When Pd6MnNiS8 (P2/m) is calculated with BEEF-vdW (remark: doubtful: it includes the strain energy of another functional's geometry), the enthalpy of mixing ΔH_mix from the P42/m end members Pd3NiS4 and Pd3MnS4 is -2.062 meV per atom.